(10$\bar{1}$7) rhombohedral NiMnAl$_2$O$_6$ surface in R3
functional: r2SCAN+U
remark: may be polar
E$_{surf}$: 1.7 J m-2

(01$\bar{1}$8) rhombohedral Zr$_3$B$_4$C surface in R$\bar{3}$m
functional: DFT (r2SCAN)
E$_{surf}$: 2.5 J m-2

(0001) rhombohedral Lu$_8$Zr$_7$N$_6$ surface in R3m
functional: DFT (r2SCAN)
E$_{surf}$: 1.2 J m-2

(0 0 1) monoclinic Pd$_7$Se$_2$ surface in P2$_1$/c
functional: DFT (r2SCAN)
remark: perhaps lowered by a distortion
E$_{surf}$: 1.0 J m-2